At the BEEF-vdW on rev-vdW-DF2 geometries level, an ordered monolayer of the carboxylic acid C3H6O2 (R-COOH → RCOO* + H*, R = ethyl, H* on a surface anion) on pristine anatase TiO2(101) (5.17 molecules per square nanometre, with 2 in the computational cell) (remark: this kind of calculation missed its lab check; such changes were mostly too negative; protons moved, so the layer isn't quite the equation's product) shows a work function change upon coating (vacuum level shift, no band bending) of -1.66 eV.

At the transition-state theory on rev-vdW-DF2//r²SCAN+rVV10 level, the reaction MoO2Cl2 → MoOCl2* + O* at a full inhibitor layer of butanal (bound by butanal → C4H7O* + ½ H2; 5.9 per nm²), less one molecule per cell, on clean Mo(110) surface (1.54 nm² supercell, gas pressure 10 Pa) (remark: not checked against measurements; a higher saddle may lie on the way; the inhibitors move aside, over an unknown barrier; with estimated vibrations) shows a log10 of the reverse rate constant in s⁻¹ at 400 °C of 7.1 and a log10 γ (γ = reaction probability per collision) at 400 °C of 0.0.